{"compound": "ordered WS1.5Se0.5", "space_group": "P3m1", "system": "P substituting for S (PS) (site 2 of 3), sublattice concentration 1/12", "method": "GFN1-xTB (tight binding)", "remark": "doubtful: it relaxed to a cell whose proportions differ from the given one's by over 8%", "computed widest gap near the Fermi level [eV]": 0.650, "computed gap between filled and empty levels [eV]": 0.000}
{"compound": "hafnium molybdenum nitride (HfMoN2)", "space_group": "P-6m2", "system": "neutral Mo monovacancy (VMo), 32-atom supercell, elemental reference states", "method": "PET-MAD-S 1.6 (machine-learned potential)", "formation energy [eV]": -0.94}
{"compound": "2-MnP4", "space_group": "P-1", "method": "HSE06", "computed smallest direct gap [eV]": 1.711, "expt.": "MnP4 (monoclinic 8-layer (8L), C2/c): band gap = 0.28 eV (single crystal, thermal gap, twice the resistivity activation energy, resistivity vs temperature)"}
{"compound": "BaHfAl4 intermetallic", "space_group": "R3m", "system": "neutral native Ba interstitial (Ba_i), (111)-oriented, in-plane biaxial strain of +1%, supercell size 24 atoms", "method": "PBE", "largest shift of a host atom [Å]": 1.717}
{"compound": "CoNiCu2 intermetallic", "space_group": "Pmmm", "system": "(110)-oriented surface, film thickness 8.1 Å", "method": "LDA", "density of states within about 0.2 eV of the Fermi level [states/eV per atom]": 1.204, "spin polarisation near the Fermi level [%]": -61.88, "largest spin moment on one atom [μB]": 1.643}
{"compound": "ThOS", "space_group": "P4/nmm", "system": "neutral Cu interstitial, 24-atom cell, from the pure elements", "method": "PBEsol", "formation energy [eV]": 1.78}
{"compound": "tantalum niobium carbide (Ta2NbC3)", "space_group": "I4/mmm", "method": "PBEsol", "density of states within about 0.2 eV of the Fermi level [states/eV per atom]": 0.288}
{"compound": "Mn4Se3Te", "space_group": "Amm2", "method": "PBE+D3(BJ)", "formation energy [eV/atom]": -0.26}